Simulation summary

At the rMS-RPBEl level, a 2D form of CoSe [R-3m] (2-layer) shows a work function φ of 4.26 eV.
According to DFT-r2SCAN, FeVTa2(110) surface [Fm-3m] (8.7 Å slab) has a work function φ of 4.65 eV.